Within r2SCAN+rVV10, LaYTe2N6 [Amm2] is found to have a DOS near EF (about ±0.2 eV) of 0.167 states/eV per atom.

Within HSE06, Ba4Zr3O10 [I4/mmm] (remark: without LO-TO splitting) is found to have a highest-frequency Γ mode without LO–TO splitting of 703 cm⁻¹.

Within PBEsol, Al2BGa2P5 [R3m] (+1.5% (10-10) biaxial strain) is found to have an atomic volume of 18.9 Å3/atom.

Within PET-OMat-S (machine-learned potential), Co2NbTa3 [Fmm2] is found to have a frequency of the lowest Γ-point optical mode (negative values denote imaginary frequencies) of 100.8 cm⁻¹.

MgAg2SiTe4 [I-42m] (-3% biaxial strain in the (100) plane, other dimensions held) was studied in PBEsol (remark: without LO-TO splitting), where its highest-frequency Γ mode without LO–TO splitting equals 365 cm⁻¹.

Within LDA, Cd2SnGeAs4 [I-42m] is found to have a DOS near EF (about ±0.4 eV) of 0.160 states/eV per atom.

In2Rh [I4/mcm] was studied in PBEsol+DMFT, where its highest long-lived on-site d-electron moment in the paramagnetic (PM) phase equals 0.056 μB, its largest equal-time local magnetic moment of any d shell equals 1.141 μB and its mass enhancement m*/m equals 1.054.

Within SOGGA, AlIn3N3P [P3m1] is found to have a DOS near EF (about ±0.2 eV) of 0.114 states/eV per atom.